## NaNdSe2 in R-3m, no. 166
r²SCAN results
remark: doubtful: the cells may be in different spin or electronic states, so their differences needn't come from the stated change
formation energy: -2.00 eV/atom

## CaAuCd3 in I4mm, no. 107
r²SCAN results
formation energy: -0.38 eV/atom

## TiZrW2C4 in P2/m
r²SCAN results
formation energy: -0.52 eV/atom

## C6H9GaF3NO in P2_1/c, no. 14
SevenNet-l3i5+D3(BJ) (machine-learned potential) results
formation energy: -0.71 eV/atom

## Ti4Mn3Rh in P4/mmm, no. 123
r²SCAN results
formation energy: -0.32 eV/atom

## PtMoO4 in P-1, no. 2
r²SCAN results
formation energy: -1.34 eV/atom

## CdHg2ZnS4 in P1, no. 1
SevenNet-0 (machine-learned potential) results
formation energy: -0.41 eV/atom

## ZrMo2C2 in Immm
PET-MAD-S 1.6 (machine-learned potential) results
formation energy: -0.43 eV/atom

## Pd4ZnO8 in R-3m, no. 166
SevenNet-l3i5 (machine-learned potential) results
formation energy: -0.39 eV/atom

## Fe2Co3MnNi2 in Cmmm, no. 65
HSE06 results
remark: not the ground state; doubtful: it includes the strain energy of another functional's geometry
formation energy: 0.01 eV/atom

## La2PdGa3 in Fmmm, no. 69
r²SCAN results
formation energy: -0.83 eV/atom

## HfZr2S2Se4 in P3m1, no. 156
LAK results
remark: doubtful: it includes the strain energy of another functional's geometry
formation energy: -1.59 eV/atom

## PtSe in R-3m, no. 166
r2SCAN+rVV10 results
formation energy: -0.32 eV/atom

## La6Sn3O2 in I4/mmm, no. 139
HSE06 results
remark: doubtful: it includes the strain energy of another functional's geometry
formation energy: -1.67 eV/atom

## In5AuSb6 in C222, no. 21
PET-MAD-S 1.6 (machine-learned potential) results
formation energy: -0.13 eV/atom

## PtNb2S6 in P-1, P-1 order
PET-OMAD-S (machine-learned potential) results
remark: doubtful: it includes the strain energy of another functional's geometry
formation energy: -0.82 eV/atom